First-principles data

MgZn2Te3 [Cm] by GGA-PBEsol => calculated energy band gap 1.29 eV
Ag2P2S7 [C2/m] by HSE => electronic density of states near the Fermi level (within about 0.4 eV) 0.347 states/eV per atom
Y6FeO12 [R-3] by HSE => highest spin magnetic moment among all atomic sites 3.076 Bohr magnetons
TaV5O12 [C2/m] by PET-OMat-S (machine-learned potential) (remark: without LO-TO splitting) => maximum zone-center phonon frequency (no LO-TO splitting) 820 cm⁻¹
AgAu7CuSn2 [Cm], uniaxial strain ∥ [100]: -2.25% by r²SCAN+SOC => electronic density of states near the Fermi level (within about 0.4 eV) 0.306 states/eV per atom
alpha-B [R-3m], +2.4% biaxial strain in the (11-20) plane, other dimensions held by LDA => direction-averaged hole mass mh (harmonic mean) 0.312 m_e [experiment: unstrained B (β-rhombohedral, R-3m): hole mass = 1.8 m_e]
As4Te2S [R-3m] by r²SCAN+D3(BJ) => enthalpy of formation -0.01 eV/atom
BaSrPbRuO6 [F-43m] by MACE-MPA-0 (machine-learned potential) (remark: not the ground state; without LO-TO splitting) => maximum zone-center phonon frequency (no LO-TO splitting) 486 cm⁻¹
ZrNbSiGe [Pmmm], under biaxial strain of -1% in the (100) plane by r²SCAN => longest center-to-vertex distance in the Si coordination polyhedron 2.681 Å, lattice strain Δd/d0 of the (100) planes 0.892 %
Ge2Zn2STe3 [P4/mmm] by SevenNet-0 (machine-learned potential) => single-crystal elastic constant C44 19.79 GPa, VRH Poisson's ratio 0.269, longitudinal wave velocity of the polycrystalline aggregate 3.749 km/s, transverse elastic wave velocity in the polycrystal 2.108 km/s, elastic-constant Debye temperature TD 241.3 K
RuPd3Ge4 [Pm], under biaxial strain of +3% in the (001) plane by GGA-PBEsol => average volume per atom 15.8 Å3/atom
RuNiPtAl [F-43m] by SOGGA => average volume per atom 13.2 Å3/atom
phosphoryl tribromide (POBr3) [Aem2] by HSE06+D3 (remark: doubtful) => direction-averaged hole mass mh (harmonic mean) 2.002 m_e
Bi7PS12 [Pm] by HSE06+D3 => calculated energy band gap 1.36 eV
CuMn2InTe4 [I-42m] by PBEsol+DMFT => highest long-lived on-site d-electron moment in the paramagnetic (PM) phase 4.811 Bohr magnetons, largest instantaneous d-electron local moment 4.832 Bohr magnetons
BeZn2Se2Te [P3m1] by PET-OMAD-S+D3(BJ) (machine-learned potential) => average volume per atom 21.5 Å3/atom